Calculated properties

## substitutional Sn on the Se site in freestanding 2H-WSe₂ monolayer
hybrid DFT (HSE06) results
stable charge state at midgap Fermi level: 0.00 e
highest thermodynamically stable charge state: 1 e
lower limit of the stable charge-state range: -1 e

## an adatom of B on free-standing monolayer h-BN
hybrid DFT (HSE06) results
stable charge state at midgap Fermi level: 0.00 e
highest thermodynamically stable charge state: 1 e
lower limit of the stable charge-state range: -1 e

## S_W in free-standing monolayer 2H-WS₂ under 4% biaxial tensile strain
rev-vdW-DF2 results
stable charge state at midgap Fermi level: 0.00 e

## W adatom on free-standing monolayer 2H-MoS₂
dielectric-dependent range-separated hybrid r2SCAN results
remark: a charge is only barely stable
stable charge state at midgap Fermi level: 0.00 e
highest thermodynamically stable charge state: 2 e
lower limit of the stable charge-state range: -1 e

## Mo vacancy–H adatom complex in freestanding monolayer 2H-MoSe₂
dielectric-dependent range-separated hybrid r2SCAN results
stable charge state at midgap Fermi level: 0.00 e
highest thermodynamically stable charge state: 1 e
lower limit of the stable charge-state range: -2 e

## an adatom of Li on free-standing monolayer 2H-MoTe2
hybrid DFT (HSE06) results
stable charge state at midgap Fermi level: 1 e
highest thermodynamically stable charge state: 1 e
lower limit of the stable charge-state range: 0.00 e

## SH on Se's site in free-standing monolayer InSe
rev-vdW-DF2 results
stable charge state at midgap Fermi level: 1 e